First-principles data

| compound | theory | remark | result |
|---|---|---|---|
| step from cyclo[C(CCH3)CHCH(O)CHCH]* and O* (initial state) to cyclo[C(CCH2)CHCH(O)CHCH]* and OH* (final state) on the Ru(10-11) facet | harmonic transition-state theory on optB88-vdW//rev-vdW-DF2 | the same calculation in rev-vdW-DF2 missed its lab check on barriers | log10(k_f/s⁻¹) at 200 °C, per site at unit coverages -1.4; log10(k_f/s⁻¹) at 300 °C, per site at unit coverages 1.0; log10(k_f/s⁻¹) at 400 °C, per site at unit coverages 2.7; log10 of the reverse rate coefficient in s⁻¹ per surface site at 300 °C, for unit coverages of the reacting species 3.9 |
| surface reaction Mo(NH)F3(ads) → Mo(NH)F2(ads) + F(ads) on the Mo/N-terminated (001) plane of β-Mo2N | harmonic transition-state theory on optB88-vdW//rev-vdW-DF2 | the same calculation in rev-vdW-DF2 missed its lab check on barriers | log₁₀ of the forward rate constant k_f (s⁻¹) at 200 °C 2.5; log₁₀ of the forward rate constant k_f (s⁻¹) at 300 °C 4.4; log₁₀ of the forward rate constant k_f (s⁻¹) at 400 °C 5.8; log10 of the reverse rate coefficient in s⁻¹ per surface site at 300 °C, for unit coverages of the reacting species 7.6 |
| surface reaction CH3C(CH)(CH3)NH2* + O* ⟶ CH3C(C)(CH3)NH2* + OH* on the Mo(110) slab | harmonic transition-state theory on rev-vdW-DF2 | this method missed its lab check on barriers | log10(k_f/s⁻¹) at 200 °C, per site at unit coverages 0.5; log10(k_f/s⁻¹) at 300 °C, per site at unit coverages 2.7; log10(k_f/s⁻¹) at 400 °C, per site at unit coverages 4.3; log10 of the reverse rate coefficient in s⁻¹ per surface site at 300 °C, for unit coverages of the reacting species 7.9 |
| splitting of SiIN(CH3)2* into N(CH3)2* and SiI* on the Mo3Si(110) surface with silicon as the outermost layer | harmonic transition-state theory on r²SCAN+rVV10//rev-vdW-DF2 | the same calculation in rev-vdW-DF2 missed its lab check on barriers | log₁₀ of the forward rate constant k_f (s⁻¹) at 200 °C 7.2; log₁₀ of the forward rate constant k_f (s⁻¹) at 300 °C 8.3; log₁₀ of the forward rate constant k_f (s⁻¹) at 400 °C 9.2; log10 of the reverse rate coefficient in s⁻¹ per surface site at 300 °C, for unit coverages of the reacting species 10.2 |
| WI3* → WI2* + I* on W(110) | harmonic transition-state theory on rev-vdW-DF2 | this method missed its lab check on barriers; a bond is so stretched that an adsorbate may be little more than its pieces | log₁₀ of the forward rate constant k_f (s⁻¹) at 200 °C 9.6; log₁₀ of the forward rate constant k_f (s⁻¹) at 300 °C 10.0; log₁₀ of the forward rate constant k_f (s⁻¹) at 400 °C 10.4; log10 of the reverse rate coefficient in s⁻¹ per surface site at 300 °C, for unit coverages of the reacting species 6.2 |
| the reaction CC(O)O* → CO2* + C* on Ir(111) | harmonic transition-state theory on optB88-vdW//rev-vdW-DF2 | the same calculation in rev-vdW-DF2 missed its lab check on barriers | log₁₀ of the forward rate constant k_f (s⁻¹) at 200 °C 8.3; log₁₀ of the forward rate constant k_f (s⁻¹) at 300 °C 9.2; log₁₀ of the forward rate constant k_f (s⁻¹) at 400 °C 9.9; log10 of the reverse rate coefficient in s⁻¹ per surface site at 300 °C, for unit coverages of the reacting species 4.4 |
| AlH(CH3)2 + RhCl(CO)2 → AlH(CH3)2Cl + Rh(CO)2 reaction with all species adsorbed on Al/Rh-terminated RhAl(110) | harmonic transition-state theory on r²SCAN+rVV10//rev-vdW-DF2 | the same calculation in rev-vdW-DF2 missed its lab check on barriers; a bond is so stretched that an adsorbate may be little more than its pieces; the barrier may be far too high, as the path may not begin at the reactant's lowest pose | log10(k_f/s⁻¹) at 200 °C, per site at unit coverages 8.5; log10(k_f/s⁻¹) at 300 °C, per site at unit coverages 9.3; log10(k_f/s⁻¹) at 400 °C, per site at unit coverages 9.9; log10 of the reverse rate coefficient in s⁻¹ per surface site at 300 °C, for unit coverages of the reacting species 2.6 |
| elementary step SiCl* → Cl* + Si* on the Si-terminated NiSi2(111) slab | harmonic transition-state theory on RPBE//rev-vdW-DF2 | the barrier may be too low, as DFT didn't follow the whole path | log₁₀ of the forward rate constant k_f (s⁻¹) at 200 °C 8.1; log₁₀ of the forward rate constant k_f (s⁻¹) at 300 °C 8.9; log₁₀ of the forward rate constant k_f (s⁻¹) at 400 °C 9.4; log10 of the reverse rate coefficient in s⁻¹ per surface site at 300 °C, for unit coverages of the reacting species 4.3 |
| bond scission in Ta(NH2)(HI)I* to give Ta(NH2)I* and HI* on the N-terminated ε-TaN(10-11) slab | harmonic transition-state theory on r²SCAN+rVV10//rev-vdW-DF2 | the same calculation in rev-vdW-DF2 missed its lab check on barriers; only an estimate, as no saddle converged | log₁₀ of the forward rate constant k_f (s⁻¹) at 200 °C 8.8; log₁₀ of the forward rate constant k_f (s⁻¹) at 300 °C 9.5; log₁₀ of the forward rate constant k_f (s⁻¹) at 400 °C 10.0; log10 of the reverse rate coefficient in s⁻¹ per surface site at 300 °C, for unit coverages of the reacting species 5.3 |
| surface reaction CH3NC(CH3)NCH2O* + O* ⟶ CH3NC(CH3)NCHO* + OH* on the Cu(111) slab | harmonic transition-state theory on r²SCAN+rVV10//rev-vdW-DF2 | the same calculation in rev-vdW-DF2 missed its lab check on barriers | log10(k_f/s⁻¹) at 200 °C, per site at unit coverages 4.0; log10(k_f/s⁻¹) at 300 °C, per site at unit coverages 5.6; log10(k_f/s⁻¹) at 400 °C, per site at unit coverages 6.7; log10 of the reverse rate coefficient in s⁻¹ per surface site at 300 °C, for unit coverages of the reacting species -2.7 |
| the reaction CH3CCH* → CH3C* + CH* on Al/Ni-terminated NiAl(110) | harmonic transition-state theory on RPBE//rev-vdW-DF2 | - | log₁₀ of the forward rate constant k_f (s⁻¹) at 200 °C -3.5; log₁₀ of the forward rate constant k_f (s⁻¹) at 300 °C -0.6; log₁₀ of the forward rate constant k_f (s⁻¹) at 400 °C 1.4; log10 of the reverse rate coefficient in s⁻¹ per surface site at 300 °C, for unit coverages of the reacting species 4.8; log10 of the reactive sticking probability at 300 °C -8.5 |
| elementary step SiH2F2* + * → SiHF2* + H* on tetragonal WSi2(112) with Si termination | harmonic transition-state theory on r²SCAN+rVV10//rev-vdW-DF2 | the same calculation in rev-vdW-DF2 missed its lab check on barriers | log₁₀ of the forward rate constant k_f (s⁻¹) at 200 °C 8.5; log₁₀ of the forward rate constant k_f (s⁻¹) at 300 °C 9.0; log₁₀ of the forward rate constant k_f (s⁻¹) at 400 °C 9.3; log10 of the reverse rate coefficient in s⁻¹ per surface site at 300 °C, for unit coverages of the reacting species -1.3; log10 of the reactive sticking probability at 300 °C -4.0 |